Calculated properties

a-In-Zn-O (cation ratio In:Zn = 1:3), Zn atom (bonded to 4 O and 1 H; to 4 O without the defect; 1.87 Å from the defect) at an O vacancy holding one H (charge -1; as H on metal; the missing O was bonded to 2 In and 1 Zn; nearest metals Zn at 1.9 Å, In at 2.1 Å, In at 2.2 Å, Zn at 2.6 Å and Zn at 2.9 Å) | r2SCAN meta-GGA (remark: such values missed their lab check; a learned potential made the glass; it may ionize in a larger cell; metals trap two of the electrons, and in HSE06 such forms are almost never as stable as charge +1) | quadrupole coupling C_Q of ⁶⁷Zn: -17.8 MHz | field-gradient asymmetry η: 0.04